Calculated properties

Formula, Case, Method, Remark, "Work of cleaving inside the Ru, leaving its interfacial layer attached [J/m²]"
coincidence interface of Ru(0001) with bcc Ta(110), "CSL-type match of 6:5 surface cells, in-plane rotation 19.5°, Ta strain 0.2% and -1.8%", r²SCAN, not checked against measurements; an idealized interface, 4.83
the coincidence interface of Ru(0001) with Ti-terminated TiN(111), "matched at 16:13 surface cells, rotated by 13.9°, TiN strained by 0.3% and 0.3%", r²SCAN+rVV10, not checked against measurements; an idealized interface, 5.74